Computed values

With DFT-LDA, we obtain for Hf6ZrC3N4 (space group C2/m) an average DOS within approximately ±0.4 eV of the Fermi level of 0.206 states/eV per atom.
Calculations on a 2D sheet of W2Mo3S10 (space group Cm) (2 layers) with r²SCAN+rVV10 yield a cleavage energy E_cl of 0.38 J m⁻².
With HSE06 hybrid DFT, we obtain for a neutral Y vacancy (next to 2 Al and 4 S) in Y4AlS3 (space group Cmmm) (32-atom cell) an average DOS within approximately ±0.4 eV of the Fermi level of 0.276 states/eV per atom.
Calculations on Ba5Zn4Ga(110) surface (space group P4/mmm) (11.3 Å film) with r²SCAN+SOC (remark: doubtful: it includes the strain energy of another functional's geometry) yield a γ_surf of 0.46 J m⁻².
Calculations on Rh2InSn (space group I4/mmm) with DFT (PBEsol) (remark: without LO-TO splitting) yield a highest phonon wavenumber at q = 0 (without LO–TO splitting) of 175 1/cm.
With r2SCAN meta-GGA, we obtain for Mg6ZnAl (space group Cmmm) an average DOS within approximately ±0.4 eV of the Fermi level of 0.355 states/eV per atom.
With r2SCAN meta-GGA, we obtain for a W-on-Ti substitution (next to 6 C) in Ti8In2C3N3 (space group P-3m1) (12.5% W) an average DOS within approximately ±0.4 eV of the Fermi level of 0.390 states/eV per atom.
Calculations on Nb2CuZn3 (space group P6_3/mmc) with BEEF-vdW yield an average DOS within approximately ±0.4 eV of the Fermi level of 0.871 states/eV per atom.